Simulation summary

ScGe2BiTe5 in R3m, Al substituting for Ge (site 1 of 2), 25% Al by r2SCAN+rVV10 → unit-cell edge length a 4.162 Å, unit cell dimension c 54.02 Å, mean dopant–neighbour distance over the 3 closest atoms 2.734 Å, change in average atomic volume -1.332 %
MgCd₂HgS₄ in Pm, no. 6, substitutional Bi on the Mg site, 1/4 substitution by r2SCAN meta-GGA → energy of substitution 4.2 eV
Ca₂CrNbO₆ in P2₁/c, no. 14, (010)-oriented surface, d_slab = 11.0 Å by HSE06 hybrid DFT (remark: not the ground state) → electron affinity χ 2.8 eV
ScGe₂TaO₈ in I4̄, no. 82, neutral O-site vacancy (site 2 of 2), supercell size: 24 atoms, reference: pure elements by r2SCAN meta-GGA → formation enthalpy 4.0 eV